Calculated properties

MgZnIn4O8 [R3m]; r2SCANh; theoretical widest band gap in the vicinity of the Fermi level: 2.692 eV; theoretical highest occupied to lowest unoccupied eigenvalue gap: 2.692 eV